Formula, Case, Theory, Remark, Result
amorphous HfO2 surface bearing 6.7 OH groups per nm², "H2O adsorbed on a full inhibitor layer of pivalic acid (bound by tBuCOOH + OH* → C5H9O2* + H2O; 3.3 per nm²), 1.19 nm² cell, gas at 10 Pa", transition-state theory on rev-vdW-DF2//r2SCAN+rVV10, r2SCAN+rVV10 missed its lab check on layers' densities and losses; includes a rearrangement of the surface; one patch of a glass that a learned potential made, "log10 θ_eq of the intact molecule at 250 °C, neglecting reactions -5.1"
bare TiN(100), "MoCl5 adsorbed on a full inhibitor layer of iodoethane (bound by EtI → C2H5* + I*; 1.7 per nm²), less one molecule per cell,, 1.78 nm² cell, gas at 10 Pa", transition-state theory on optB88-vdW//r2SCAN+rVV10, "not checked against measurements; its electronic state is in doubt; the inhibitors move aside, over an unknown barrier; with estimated vibrations", "log10 θ_eq of the intact molecule at 400 °C, neglecting reactions 0.0"
amorphous SiO2 surface bearing 4.1 OH groups per nm², "tricarbonyl(trimethylenemethane)ruthenium adsorbed on a full inhibitor layer of phenylphosphonic acid (bound by PhPO3H2 + OH* → PC6H6O3* + H2O; 3.4 per nm²), 1.45 nm² cell", optB88-vdW//r2SCAN+rVV10, not checked against measurements; one patch of a glass that a learned potential made; the slab has a lower form, "energy of molecular adsorption, with negative values meaning bound -0.74 eV"
(0001)-oriented Ru with a (2×2) superstructure of hcp-bound O (one O per four surface Ru atoms), "HfCl4 adsorbed on a full inhibitor layer of aniline (bound by aniline → C6H6N* + ½ H2; 4.0 per nm²), less one molecule per cell,, 1.76 nm² cell, gas at 10 Pa", transition-state theory on rev-vdW-DF2//r2SCAN+rVV10, not checked against measurements; with estimated vibrations, "log10 θ_eq of the intact molecule at 250 °C, neglecting reactions 0.0"